Zr2Cu2Zn (space group P4/mbm), Hg substituting for Zn, 1 in 6 by HSE06 -> density of states within about 0.4 eV of the Fermi level 0.636 states/eV per atom
Hf3Rh2PdGaAl2(010) surface (space group No. 38), 6.2 Å film by TASK -> work function 3.85 eV
BaAs2P (space group No. 12) by r²SCAN -> mean electron mass 0.42 m_e
Ti2CGe MAX phase (space group P63/mmc), neutral C interstitial, 32-atom cell, from the pure elements by LDA (remark: doubtful: it includes the strain energy of another functional's geometry) -> defect formation energy 2.63 eV
GaAlAsSb(010) surface (space group No. 26), 21.6 Å film by TASK -> ionization energy 4.81 eV
ZrP2O6F2 (space group No. 164) by SevenNet-l3i5+D3(BJ) (machine-learned potential) (remark: without LO-TO splitting) -> top optical phonon 1112 cm-1
Ba3AlInO6 (space group Cmcm) by r²SCAN -> density 6.146 g/cm³, mean distance to the nearest neighbour 2.144 Å, lattice constant a 5.694 Å, lattice constant b 21.67 Å, lattice constant c 5.692 Å, mean distance from In to its 5 nearest neighbours 2.153 Å
YAuSi (space group No. 186) by HISS+SOC -> density of states within about 0.2 eV of the Fermi level 0.315 states/eV per atom
Ta4Nb3N7 (space group No. 187), C_N (site 4 of 4), 14.3% C by r²SCAN -> lattice constant a 2.958 Å, lattice constant c 20.12 Å, mean distance from the doped site to its 6 nearest neighbours 2.219 Å, change in volume per atom 0.783 %
Y4SiPTe2 (space group No. 10) by HSE06 -> bulk modulus 71 GPa
CeNi2P2 (space group I4/mmm) by PBEsol -> lattice constant a 3.885 Å, lattice constant c 9.356 Å, density 7.513 g/cm³, mean distance to the nearest neighbour 2.410 Å, shortest distance between two atoms 2.266 Å
CsLiMnTe2 (space group No. 119), Li_i^{×}, 45-atom cell, from the pure elements by r2SCAN+rVV10 (remark: not the ground state; doubtful: it includes the strain energy of another functional's geometry) -> defect formation energy 0.48 eV
Pt2Cu3Al2(11-20) surface (space group No. 160), 4.1 Å film by BEEF-vdW (remark: doubtful: it includes the strain energy of another functional's geometry) -> surface energy 1.48 J/m2
Li2PdBr6 (space group No. 162), free-standing 2D crystal, 4 layers by HSEsol -> calculated band gap 2.16 eV
AgCuZnGeTe4 (space group No. 82) by r2SCAN+SOC (remark: doubtful: it includes the strain energy of another functional's geometry) -> energy of formation -0.20 eV/atom
InGaZnO4 (space group R3m), Nb substituting for Zn, 1 in 4 by PBEsol (remark: doubtful: the moment doesn't fit the electron count, so bands are partly filled on this k-mesh) -> net spin moment of the cell 1.296 μB, largest spin moment on one atom 0.559 μB